First-principles data

Calculations on Mo1 Se3 Te1 V1 (P3m1) with DFT-LDA yield a DOS within ~0.4 eV of E_F of 0.368 states/eV per atom, a near-E_F spin polarization of -20.02 % and a largest atomic spin magnetic moment of 0.769 Bohr magnetons.
With r2SCAN meta-GGA, we obtain for S2 Se1 Sn2 Te1 (P3m1) a DOS within ~0.4 eV of E_F of 0.216 states/eV per atom.
Calculations on Hf4 Si5 Ti4 (Cmmm) (-1.5% (001) biaxial strain) with DFT (PBE) yield a DOS within ~0.4 eV of E_F of 0.803 states/eV per atom, a strain energy per atom of 4.995 meV per atom and an average in-plane stress (σ_xx + σ_yy)/2 (tensile > 0) of -2.813 GPa.
Calculations on Al10 Nb1 W1 (P312) (uniaxial strain ε = -1% along [0001]) with DFT (PBEsol) (remark: doubtful) yield a DOS within ~0.4 eV of E_F of 0.296 states/eV per atom.
Calculations on Cu5 W1 (P6_322) (at a pressure of 9 GPa) with WC yield a DOS within ~0.4 eV of E_F of 0.624 states/eV per atom.
With WC, we obtain for Mo1 O7 Sr3 Ti1 (I4mm) a DOS within ~0.4 eV of E_F of 0.231 states/eV per atom.
Calculations on Co1 Cu1 Pt1 (P3m1) with DFT (PBEsol) (remark: not the ground state) yield a DOS within ~0.4 eV of E_F of 1.028 states/eV per atom and a largest atomic spin magnetic moment of 1.746 Bohr magnetons.
With revPBE, we obtain for Mo1 N2 Nb1 (Cm) (-1% (001) biaxial strain) a DOS within ~0.4 eV of E_F of 0.375 states/eV per atom.
Calculations on B2 Fe4 Mn1 P1 (I4/mcm) (-4.5% (100) biaxial strain) with MS2 yield a DOS within ~0.4 eV of E_F of 0.621 states/eV per atom, a near-E_F spin polarization of -17.07 % and a largest atomic spin magnetic moment of 2.180 Bohr magnetons.
Calculations on C1 Si3 (P3m1) with DFT-LDA yield a DOS within ~0.4 eV of E_F of 0.182 states/eV per atom.
Calculations on Mo3 Nb1 S8 (Pmm2) (+2.4% (010) biaxial strain, out-of-plane dimension fixed) with PBE+D3(BJ) yield a DOS within ~0.4 eV of E_F of 0.234 states/eV per atom, a strain energy per atom of 15.48 meV per atom and an average in-plane stress (σ_xx + σ_yy)/2 (tensile > 0) of 5.922 GPa.
With DFT (PBE), we obtain for N7 Nb1 Ti6 (R-3m) (at a pressure of 3 GPa) a DOS within ~0.4 eV of E_F of 0.428 states/eV per atom.
Calculations on Mo2 Se8 Ta1 W1 (Cm) (uniaxial strain ε = +2.25% along [001]) with r2SCAN+rVV10 (remark: doubtful) yield a DOS within ~0.4 eV of E_F of 0.250 states/eV per atom.
With DFT (PBEsol), we obtain for Al4 C5 Hf1 Zr1 (R3m) (+3% (0001) biaxial strain, out-of-plane dimension fixed) a DOS within ~0.4 eV of E_F of 0.167 states/eV per atom, a strain energy per atom of 31.60 meV per atom and an average in-plane stress (σ_xx + σ_yy)/2 (tensile > 0) of 13.45 GPa.
With DFT-LDA, we obtain for Li1 Ni1 O2 (Fddd) a DOS within ~0.4 eV of E_F of 0.508 states/eV per atom and a largest atomic spin magnetic moment of 0.656 Bohr magnetons.
Calculations on Al6 Au5 Pd1 (C2/m) with DFT (PBEsol) yield a DOS within ~0.4 eV of E_F of 0.253 states/eV per atom.
With r2SCAN meta-GGA, we obtain for O8 Ta3 W1 (Cmmm) (+3% (001) biaxial strain) a DOS within ~0.4 eV of E_F of 0.386 states/eV per atom.
With optB86b-vdW, we obtain for Co1 Ni1 Pt2 (Cmmm) (+1.5% (100) biaxial strain) (remark: not the ground state) a DOS within ~0.4 eV of E_F of 1.584 states/eV per atom and a largest atomic spin magnetic moment of 1.813 Bohr magnetons.
Calculations on As1 Ga6 (R-3m) with r2SCAN+SOC yield a DOS within ~0.4 eV of E_F of 0.271 states/eV per atom.
Calculations on Mo2 S8 W1 Zr1 (Pmm2) (uniaxial strain ε = +2% along [100]) with PBE+D3(BJ) (remark: doubtful: the average over energy may be far from the value at the Fermi level itself, and can even change the other way) yield a DOS within ~0.4 eV of E_F of 0.305 states/eV per atom.
Calculations on Co1 Mo2 Ni1 P2 (P-62m) with DFT (PBEsol) yield a DOS within ~0.4 eV of E_F of 0.637 states/eV per atom.
Calculations on Mo5 N8 W3 (Pmm2) (44% unlike-species pairs, Pmm2 ordering) with DFT-LDA yield a DOS within ~0.4 eV of E_F of 0.367 states/eV per atom and a total energy with respect to the Pm-ordered phase of 0.134 meV per atom.
With PW91, we obtain for alpha-Bi (remark: doubtful) a DOS within ~0.4 eV of E_F of 0.201 states/eV per atom.
Calculations on Mo4 N6 Ru1 Zr1 (P3m1) with DFT (PBE) yield a DOS within ~0.4 eV of E_F of 0.550 states/eV per atom.
Calculations on Ti3C2Al MAX phase with LDA (VWN) yield a DOS within ~0.4 eV of E_F of 0.330 states/eV per atom.
With WC, we obtain for Li1 O2 (Fd-3m) (remark: doubtful) a DOS within ~0.4 eV of E_F of 2.131 states/eV per atom.
With DFT (PBEsol), we obtain for Ge3 Ni4 Si1 (Pmn2_1) (ε = +3% along [001], all other strain components zero) a DOS within ~0.4 eV of E_F of 0.317 states/eV per atom.
Calculations on Co9 Ir1 Rh2 (P-62m) with DFT (PBEsol) (remark: doubtful: the average over energy may be far from the value at the Fermi level itself, and can even change the other way) yield a DOS within ~0.4 eV of E_F of 1.141 states/eV per atom.
Calculations on Ge8 La4 Pd1 (Pmm2) (at a pressure of 5 GPa) with DFT (PBEsol) yield a DOS within ~0.4 eV of E_F of 0.526 states/eV per atom.
Calculations on As3 Nb8 P5 (Cm) (+3% (001) biaxial strain) with r2SCAN+rVV10 (remark: doubtful: the average over energy may be far from the value at the Fermi level itself, and can even change the other way) yield a DOS within ~0.4 eV of E_F of 0.261 states/eV per atom.
With DFT (PBEsol), we obtain for Hf3 N6 Ti2 W1 (Pm) a DOS within ~0.4 eV of E_F of 0.366 states/eV per atom.
With WC, we obtain for ThVB4 (Cmmm) a DOS within ~0.4 eV of E_F of 0.272 states/eV per atom.